First-principles data

compound, system, method, remark, indium 3d core-level binding energy minus its mean value in the film without defects [eV]
amorphous InGaZnO4 with a low mass density of 4.75 g cm⁻³, "In atom (with a share of the trapped electrons; neighbours O at 2.11, 2.21, 2.24 and 2.25 Å; nearest metal Zn at 2.58 Å; 1.52 Å from the defect) at an O vacancy (charge 0; the missing O was bonded to 1 In, 1 Ga and 1 Zn; nearest metals In at 1.5 Å, Zn at 1.7 Å, Ga at 2.7 Å, Zn at 2.9 Å and Zn at 3.5 Å)", r2SCAN ΔSCF, not checked against measurements; a learned potential made the glass; includes a lasting rearrangement of the glass, -1.04